PBE predicts that ordered HgTe0.5Se0.5 [P-4m2, tetragonal] has a calculated VBM–CBM gap of 0.00 eV. In experiments on unstrained Cu3SbS4 (famatinite, I-42m), the band gap is 0.74 eV (298 K). PBEsol predicts that famatinite Cu3SbS4 [I-42m] (+2.25% shear strain between [110] and [001]) has a calculated VBM–CBM gap of 0.00 eV. When unstrained Mg2Sn (C1, Fm-3m) is measured, the band gap is 0.33 eV. r2SCAN predicts that antifluorite Mg2Sn [Fm-3m] (+3% biaxial strain in the (001) plane) has a calculated VBM–CBM gap of 0.00 eV. As measured, unstrained SnO2 (tetragonal, P42/mnm) has a band gap of 3.6 eV. PBEsol gives rutile stannic oxide (biaxially strained by -4.5% in the (001) plane) (remark: doubtful) a calculated VBM–CBM gap of 1.31 eV.